First-principles data

HSE06-D3(BJ)//r2SCAN+rVV10 with a ωB97M-V cluster correction run on amorphous SiO2 with 1.4 free OH per nm², etch step (*O)3Si(OH) + HF(g) + H2O(g) → (*O)2SiF(OH) + *OH + H2O(g) (HF breaking the Si-O back bond, with H2O as the proton's relay), at the Si that starts bonded to O at 1.62, O at 1.64, O at 1.64 and O at 1.66 Å, whose 1.66 Å bond breaks, 1.45 nm² cell (remark: not checked against measurements; one patch of a glass that a learned potential made; one site of one small amorphous model; the surface is metastable, as it has a lower form) finished: co-adsorption energy of both molecules before reaction (negative if bound) = -1.10 eV, reaction energy (from the separated reactants to the separated products) = -2.16 eV, reaction energy (from the separated reactants to the adsorbed products, before desorption) = -2.76 eV, desorption energy of the gaseous product = 0.60 eV